First-principles data

* WTaS2Se2 (P-6m2), neutral missing Se atom (V_Se), 24-atom host supercell, chemical potentials taken from the elemental phases: vdW-DF-C09 (remark: doubtful: it includes the strain energy of another functional's geometry) energy of formation 2.62 eV
* TaW6Mo (R-3m), neutral Mo-on-W antisite (next to 3 Mo, 1 Ta and 4 W), 32-atom cell, from the pure elements: PBEsol energy of formation -0.02 eV
* cobalt(II,III) sulfide (Co3S4) (I41/amd), neutral interstitial N (N_i), 28-atom supercell, Co-rich conditions: PET-OMat-S (machine-learned potential) energy of formation 2.22 eV
* InGa3Sb3As (Amm2), neutral Cu interstitial, 32-atom cell, from the pure elements: LDA (remark: doubtful: it includes the strain energy of another functional's geometry) energy of formation 1.05 eV
* beryllium (Be) (P63/mmc), neutral interstitial N (N_i), 36-atom host supercell, chemical potentials taken from the elemental phases: PBE (remark: doubtful) energy of formation 1.18 eV
* PbZr3Hf2 (P-6m2), neutral missing Pb atom (V_Pb), 24-atom host supercell, chemical potentials taken from the elemental phases: PBE (remark: doubtful: it includes the strain energy of another functional's geometry) energy of formation 1.11 eV
* Zn4CdSSe4 (Cm), neutral Se interstitial (Se_i), 30-atom host supercell, chemical potentials taken from the elemental phases: revPBE (remark: doubtful: it includes the strain energy of another functional's geometry) energy of formation 2.72 eV
* MgZnO2 (P3m1), neutral Zn vacancy, under +1.5% of biaxial strain in the (0001) plane, 36-atom cell, from the pure elements: LDA energy of formation 6.09 eV
* Ge3Si3N8 (R3), neutral Si-on-Ge antisite (Si_Ge), 28-atom host supercell, chemical potentials taken from the elemental phases: r2SCAN energy of formation -2.62 eV
* GaTiTaO6 (P42nm), neutral Ga-on-Ti antisite, 36-atom cell, from the pure elements: WC (remark: doubtful: it includes the strain energy of another functional's geometry) energy of formation 5.58 eV
* Mo2S3Se (P3m1), neutral Mo vacancy (next to 6 S), 24-atom cell, from the pure elements: revTPSS (remark: doubtful: it includes the strain energy of another functional's geometry) energy of formation 6.87 eV
* Al2InScN4 (P3m1), neutral Sc-on-Al antisite (Sc_Al) (site 2 of 2), 32-atom host supercell, chemical potentials taken from the elemental phases: r2SCAN energy of formation -0.85 eV
* moly disulfide (MoS2), neutral S-on-Mo antisite (S_Mo) in a sheet, 36-atom supercell at -2.4% equibiaxial in-plane strain, sulfur-rich environment: PBEsol (remark: doubtful: it includes the strain energy of another functional's geometry) energy of formation 3.46 eV
* SnGeO4 (Cmmm), neutral O vacancy (next to 1 Ge and 2 Sn), 24-atom cell, from the pure elements: PBE+D3(BJ) energy of formation 3.84 eV
* 2H-tungsten(IV) selenide, neutral Se interstitial (Se_i), +2.4% biaxial (0001) strain, 24-atom supercell, Se-rich conditions: PBE+D3(BJ) energy of formation 4.14 eV
* HfTi2C3 (P-3m1), neutral O interstitial, 24-atom cell, from the pure elements: PBE energy of formation 1.42 eV